Simulation summary

| Formula | Space group | Case | Theory | Remark | Result |
|---|---|---|---|---|---|
| amorphous indium gallium zinc oxide with an atomic ratio of In:Ga:Zn = 3:1:2 | - | hydroxyl's O at an O vacancy holding two H (charge +2) | HSE06 ΔSCF on r²SCAN geometries | a learned potential made the glass; without the cell's charged background, about 0.2 eV higher per unit of positive charge; some sites include a lasting rearrangement of the glass | O 1s ⟨ΔEb⟩ over 7 sites (zero at the mean O binding energy of the film without defects) 1.48 eV; XPS binding-energy shift of O 1s from the oxygen average in the defect-free film (lowest value among 7 sites) 1.20 eV; O 1s binding energy minus its mean over O atoms in the defect-free film, highest of 7 sites 2.17 eV |
| In2O3 (amorphous) | - | In atom (bonded to 5 O; 3.89 Å from the defect) at an O vacancy (charge +2; the missing O was bonded to 4 In; nearest metals In at 2.5 Å, In at 2.5 Å, In at 2.5 Å, In at 2.7 Å and In at 3.5 Å) | HSE06 on r²SCAN geometries | such values missed their lab check, which had only other elements; a learned potential made the glass | C_Q(¹¹⁵In) -229 MHz |
| amorphous Ga-Zn-O with Ga:Zn = 1:1 | - | Ga atom (bonded to 4 O at 1.84 to 1.87 Å) (the lower in coupling of 2 such), pristine, quenched model 6 | DFT-r2SCAN | such values missed their lab check; a learned potential made the glass | ⁷¹Ga quadrupole coupling constant (C_Q) -11.5 MHz; quadrupolar asymmetry 0.25 |
| hafnium zirconium oxide HfZrO4 | Pc, No. 7 | Ti_Hf-Al_Zr associate, polar orthorhombic polymorph, (001) planes occupied alternately by hafnium and zirconium, defect with net charge 0, electron spin 1/2 and symmetry close to C1 | r²SCAN on HSE06 geometries | a lower, rearranged state exists | spin population summed over all Al atoms -0.01 electrons; spin population summed over all Hf atoms -0.01 electrons; spin population summed over all O atoms 1.03 electrons; spin population summed over all Ti atoms 0.00 electrons; spin population summed over all Zr atoms -0.01 electrons |
| monoclinic ZrO2 | P21/c | Nb on Zr's site next to interstitial F, charge -1, spin 1/2, about C1 symmetry, nucleus: Zr with 7 O at 2.04 to 2.30 Å, 3.8 Å from the atom with the most spin | DD-PBE0 on HSE06 geometries | hardly checked against measurements for such a metal; the isotropic part lacks core polarization | anisotropic component (A∥ − A_iso)/2 of the ⁹¹Zr hyperfine tensor -0.96 MHz |
| F-terminated Si(110) (one F per surface Si atom) | - | etch step Cl2(g) → Cl (on a further Si and its neighbour Si) + Cl (on the site's own Si), with the surface's Si-Si parted (the first reaction of Cl2 near the Si-Si chain bond of (*Si)(*SiF)2SiF), cell area 1.25 nm² | r²SCAN+rVV10 | its k-points omit Γ, so the gap may be too wide | calculated gap between the highest occupied and lowest unoccupied levels of the thin slab before reaction, including surface states 2.00 eV; calculated energy gap Eg of the thin slab with its surface states at the transition state 1.24 eV; calculated energy gap Eg of the thin slab with its surface states after reaction, before product desorption 1.80 eV |
| In2O3 (Ia-3) doped on In sites at an atomic ratio Pb/(Pb + In) = 6.25% (1.9×10²¹ cm⁻³) | - | neutral dopant in a periodic supercell, site coordinated by 6 O, undoped r2SCAN lattice parameters, site symmetry 2, without SOC | DFT-r2SCAN | not checked against measurements; another form is close in energy, and other methods may prefer it; its carriers are neither clearly free nor bound | mean energy of the majority-spin Pb s level in the conduction band (above the valence band edge) 2.34 eV; bottom of the majority-spin Pb s level in the conduction band (above the valence band edge) 2.14 eV; top of the majority-spin Pb s level in the conduction band (above the valence band edge) 2.44 eV; filling of the majority-spin Pb s level in the conduction band 49 %; share on Pb of the majority-spin Pb s level in the conduction band 32 % |
| vacancy on an O site near the interface of SiO2 with polar-face 4H-SiC (structure model 3) | - | 5.3 Å into the amorphous SiO2 from interface 1, the Si face (0001) of 4H-SiC against SiO2, site bonded to 2 Si | DFT-HSE06 | one site in one model; one charge is only metastable; this method missed its lab check | +1/0 trap level above the valence band edge of 4H-SiC -0.04 eV; (+1/0) level below EC of 4H-SiC 3.17 eV; thermodynamic transition level ε(+1/0) relative to the valence band maximum of amorphous SiO2 2.64 eV; (+1/0) charge transition level below the CBM of amorphous SiO2 4.84 eV |
| lone Ti adatom on bare wurtzite ZnO(10-10) | - | - | HSE06+D3(BJ)//r²SCAN+rVV10 | the same calculation in r2SCAN+rVV10 missed its lab check on metal adatoms; the adatom is metastable, as it's lower once it enters or rearranges the surface; the program warned about an electronic state | Eb of the adatom relative to the free atom (negative = bound) -3.878 eV |
| gaseous ZnEt(OEt) | - | name: ethoxo(ethyl)zinc | binary-encounter-Bethe (BEB) theory on G0W0 levels//ωB97X-D3(BJ) | not checked against measurements | electron-impact TICS at 70 eV 16.5 Å²; electron-impact TICS at 100 eV 16.4 Å²; electron-impact TICS at 200 eV 13.7 Å²; electron-impact TICS at 500 eV 8.54 Å²; electron-impact TICS at 1000 eV 5.35 Å² |
| Ge | - | In_Ge-Al_Ge associate, net spin moment: 0 μB for charge 0, 1 μB for charge -1 | HISS | the pair isn't bound at some charges; such values missed their lab check | lattice relaxation energy in charge state 0, starting from the relaxed structure of charge state -1 0.15 eV; Huang–Rhys factor in charge state 0, starting from the geometry of charge state -1 9.8; accepting-mode phonon energy ħΩ for charge state 0, along the 0/-1 configuration coordinate 15 meV; lattice relaxation energy in charge state -1, starting from the relaxed structure of charge state 0 0.24 eV; Huang–Rhys factor in charge state -1, starting from the geometry of charge state 0 11; accepting-mode phonon energy ħΩ for charge state -1, along the 0/-1 configuration coordinate 21 meV |
| amorphous indium gallium zinc oxide with an atomic ratio of In:Ga:Zn = 2:3:1 | - | In atom (bonded to 5 O at 1.98 to 2.47 Å), pristine, quenched model 6 | HSE06 on r²SCAN geometries | such values missed their lab check, which had only other elements; a learned potential made the glass | C_Q(¹¹⁵In) -427 MHz |